A vacancy of O in HfZrO4 (space group Pc) (on the O site with 2 Hf + 2 Zr neighbours at a mean 2.19 Å, net spin 1 μB at charge -1 and 0 μB at charge -2) was studied in HISS (remark: the host also self-traps holes; such values missed their lab check), where its emission width at 0 K (hole capture at charge -2) equals 0.49 eV.

Within r2SCAN on r2SCAN+rVV10 geometries, a C atom (in C8H10O2Ru; bonded to O and Ru; one of 2 alike) of the adsorbed product of the step Ru(dmbd)(CO)3 → Ru(dmbd)(CO)2* + CO (dmbd = 2,3-dimethylbutadiene) on β-Si3N4(0001) with 6.0 NH2 and 6.0 NH per nm² (coverage 0.67 per nm²) (remark: the product may have lower forms) is found to have a Bader charge of C (ground state) of 0.91 e, a Bader charge of C (with the core hole, counting its charge) of 0.34 e, an adsorbate's gain of Bader electrons with the core hole (which overstates the charge transfer) of 0.14 and a range of the initial-state C 1s shifts over the like atoms (highest less lowest) of 0.14 eV.

the dissociation step *SiHCH3 → *CH3 + *SiH on the (111) facet of Ni was studied in r2SCAN+rVV10//rev-vdW-DF2 (remark: not checked against measurements), where its reaction energy (each species adsorbed separately) equals 0.45 eV.

the reaction Ta(NH2)I2* → Ta(HI)(NH)I* on N-terminated ε-TaN(10-11) was studied in optB88-vdW//rev-vdW-DF2 (remark: this method puts whole depositions too far uphill), where its reaction energy (each species adsorbed separately) equals 1.27 eV.

Within r2SCAN + Boltzmann transport with a constant mean free path, half-Heusler BiCuMg (space group F-43m) (cell and coordinates from the r²SCAN meta-GGA) (remark: this method missed its lab check; the bands' parts of the mean Hall coefficient nearly cancel, so unequal scattering could change even its sign) is found to have an ordinary weak-field Hall coefficient at 295 K (negative if electron-like) of 1.53 ×10⁻¹⁰ m³/C.

CH3NCH2 on the (111) surface of molybdenum was studied in RPBE//rev-vdW-DF2 (remark: the same calculation in rev-vdW-DF2 missed its lab check on binding energies), where its harmonic free energy of adsorption at 10 Pa (200 °C) equals -0.01 eV, its harmonic free energy of adsorption at 10 Pa (300 °C) equals 0.26 eV and its harmonic free energy of adsorption at 10 Pa (400 °C) equals 0.52 eV.

The reaction O-H* + O-BCl2* → (O)2BCl* + HCl (later ligand exchange; following O-H* + BCl3 → O-BCl2* + HCl; the grafted B is bonded to one O of the surface) on α-cristobalite SiO2(101) terminated by 4.9 non-geminal single silanol groups per nm² (1.63 nm² simulation cell) was studied in ωB97M-V//r2SCAN+rVV10 (remark: r2SCAN+rVV10 missed its lab check on barriers), where its activation barrier equals 0.88 eV and its reverse barrier (from the adsorbed products) equals 0.77 eV.

CH3C(ads) on NiSi(111), mixed Ni–Si termination (periodic surface cell of 1.16 square nanometres) was studied in rev-vdW-DF2 (remark: the surface itself rearranges), where its work function (10.4 per nm²) equals 3.62 eV and its mean Bader charge per adsorbate (10.4 per nm²) equals -1.61 e.

the second transition state in the aqueous oxidation of the Si-Si bond of SiH(OH)-SiH2 in the ring SiH(OH)(SiH2)4 (a cluster model of amorphous silicon) by HO2⁻ (3 further explicit waters, etchant at 1 mol/L, multistep oxidation; at this point: Si-O forms, Si-Si breaks, O-O breaks and H transfer) was studied in ωB97M-V/SMD//B3LYP-D4, where its Si-Si Wiberg bond order (bond to the leaving group) equals 0.64, its intrinsic atomic orbital charge on the central Si equals 0.96 e and its intrinsic atomic orbital charge on the leaving Si equals 0.07 e.

Within DFT-HSE06, N_O + H near the interface of amorphous Al2O3 on amorphous InGaZnO4 (at a depth of 2.7 Å in amorphous InGaZnO4 from interface 2) (remark: one site in one model; includes a wider rearrangement of the stack; not checked against measurements) is found to have a binding energy (positive if bound) relative to interstitial H 4.7 Å into the amorphous InGaZnO4 (Fermi level at the CBM of amorphous InGaZnO4) of 0.14 eV.

Within r2SCAN+rVV10//rev-vdW-DF2, the reaction Co(PF3)2* → Co(PF3)* + PF3* on Co(0001) (remark: this method puts whole depositions too far uphill; a bond is so stretched that an adsorbate may be little more than its pieces; a ligand is bound by another atom than usual) is found to have a reaction energy (each species adsorbed separately) of -0.13 eV.

Within r2SCAN + T-matrix and Boltzmann transport, S_C in 4H-CSi (space group P6_3mc) (4H polytype, C(h) site, q = +2, no phonon-carrier scattering, directionally averaged) (remark: this method missed its lab check on dopants that give free carriers; the defect's scattering is probably a little low) is found to have a threshold defect concentration (lowering the lattice thermal conductivity at 300 K by 10%) of 1.2e+19 cm⁻³ and a threshold defect concentration (lowering the lattice thermal conductivity at 300 K by 50%) of 3.1e+20 cm⁻³.

Within PBEsol on rescaled r2SCAN geometries, O trapped at a vacancy of Al in TiAl (space group P4/mmm) (O next to 1 Al and 4 Ti, one Ti atom moved from its own site to a site of Al, including the vacancy's formation, O taken from O2 gas, removed Al referred to the pure element) (remark: not checked against measurements; run without spin, though r2SCAN would give the crystal moments) is found to have a solution energy (without zero-point energy) of -2.24 eV and a solution energy (with zero-point energy from r2SCAN) of -2.21 eV.

Within DFT-r2SCAN, an O atom (bonded to 1 In, 1 Ga and 2 Zn at 1.92 to 2.12 Å) in amorphous In-Ga-Zn oxide (In:Ga:Zn = 1:1:2) (defect-free, quenched sample 2) (remark: such values missed their lab check; a learned potential made the glass) is found to have a quadrupole coupling C_Q of ¹⁷O of -2.00 MHz and a field-gradient asymmetry η of 0.41.

Within r2SCAN-D4/SMD//B3LYP-D4 with no outer waters, the aqueous conversion of [Co(H3SiO4)2(H2O)4] (octahedral, quartet, ligand bound by 2 O, protonated at O ×6) to [Co(H3SiO4)2(H2O)3] (trigonal bipyramidal, quartet, ligand bound by 2 O, protonated at O ×6) (balanced by liquid water; ligand, in any protonation state: silicate) (remark: not checked against measurements) is found to have a standard Gibbs energy change at 25 °C of 2.6 kJ/mol.

Within DD-RSH-CAM, Pd_Ti in rutile O2Ti (remark: a charge may not be stable) is found to have an emission width at 300 K (electron capture at charge 0) of 0.75 eV.

AlCl4* → AlCl3* + Cl* on the Al-terminated θ-CuAl2(001) surface was studied in harmonic transition-state theory on r2SCAN+rVV10//rev-vdW-DF2 (remark: the same calculation in rev-vdW-DF2 missed its lab check on barriers), where its log10 of the forward rate constant in s⁻¹ (200 °C) equals 11.5, its log10 of the forward rate constant in s⁻¹ (300 °C) equals 11.8, its log10 of the forward rate constant in s⁻¹ (400 °C) equals 11.9 and its log10 of the backward rate constant in s⁻¹ (300 °C, per site at unit coverages) equals 11.9.

Y_Be in wurtzite BeO (space group P6_3mc) was studied in r2SCAN with HSE06 band edges (remark: the carriers may be the host's own; such peaks were too low in GaN; this method missed its lab check on levels), where its emission peak if radiative (hole capture at charge 0) equals 6.71 eV.

Within optB88-vdW//rev-vdW-DF2, the reaction RhI3* → RhI2* + I* on Si-terminated MnP-type RhSi(011) (axes b < a < c) (remark: this method puts whole depositions too far uphill) is found to have a reaction energy (each species adsorbed separately) of -0.45 eV.

Within rev-vdW-DF2, solid Ga2(C11H24Te2)Cl6 (C11H24Te2 has SMILES CC(C)(C)[Te]CCC[Te]C(C)(C)C) (crystal of discrete molecules packed in P-1, 2 f.u. in the primitive cell) is found to have a density of 2.146 g/cm³ and a lowest optical phonon wavenumber at Γ of 22 cm-1.

CH2C(C)CHC* dissociation into CH2CCHC* and C* on Ru(0001) was studied in r2SCAN+rVV10//rev-vdW-DF2 (remark: the same calculation in rev-vdW-DF2 missed its lab check), where its activation barrier from the adsorbed reactant equals 1.55 eV.

layered hexagonal (held flat) ZnO with Sr on 16.7% of the cation sites (stress-free, one quasi-random Zn40Sr8O48 cell) was studied in DFT-PBEsol (remark: the same calculation in HSE06 missed its lab check), where its computed band gap (counting any defect levels) equals 1.2 eV.

the F dopant at the O site of amorphous In-Ga-O with cation ratio In:Ga = 1:2 (site average) was studied in HSE06 (relaxed in HSE06) (remark: a learned potential made the glass; not checked against measurements), where its reaction energy of filling the O vacancy (negative if favourable) (from ½F2, charge 0 when empty and +1 when filled, Fermi level at the conduction band minimum) equals -4.13 eV and its reaction energy of filling the O vacancy (negative if favourable) (from ½F2, charge +2 when empty and +1 when filled, Fermi level at the conduction band minimum) equals -4.58 eV.

Within r2SCAN+rVV10 with HSE06 band edges + a hydrogenic model with r2SCAN's band mass, Na_i in AlAs4In3 (space group P-43m) (ordered alloy, under the most favorable growth conditions for the defect, Δμ_Na = -0.7 eV relative to the elemental phase) (remark: a lower state may be missing; not checked against measurements) is found to have a formation energy with Fermi level at valence band top (charge 0) of 0.87 eV.